DFT results

With r2SCAN+rVV10, we obtain for triclinic InCuCsBr₆ (space group P1) an electron density of states mass of 13 m_e, an effective density of conduction states at 300 K of 1.2e+21 per cm³, a distance to the next conduction band of its spin of 1.90 eV, a hole mass of 7.9 m_e, a hole density of states mass of 11 m_e and an effective density of valence states at 300 K of 9.4e+20 per cm³.
With r2SCAN+rVV10, we obtain for LiAg5Br6 (space group P3m1) an electron density of states mass of 0.35 m_e, an effective density of conduction states at 300 K of 5.2e+18 per cm³, a distance to the next conduction band of 0.61 eV, a hole mass of 1.2 m_e, a hole density of states mass of 2.2 m_e and an effective density of valence states at 300 K of 8.1e+19 per cm³.
Calculations on Tl2AuInBr6 (space group P1) with r2SCAN+rVV10 yield an electron density of states mass of 0.54 m_e, an effective density of conduction states at 300 K of 9.9e+18 per cm³, a distance to the next conduction band of 1.26 eV, a hole mass of 1.6 m_e, a hole density of states mass of 2.4 m_e and an effective density of valence states at 300 K of 9.2e+19 per cm³.
Calculations on monoclinic KAsP₂S₆ (space group P2₁) with r2SCAN+rVV10 yield an electron density of states mass of 2.9 m_e, an effective density of conduction states at 300 K of 1.2e+20 per cm³, a distance to the next conduction band of 0.19 eV, a hole mass of 2.9 m_e, a hole density of states mass of 4.6 m_e and an effective density of valence states at 300 K of 2.5e+20 per cm³.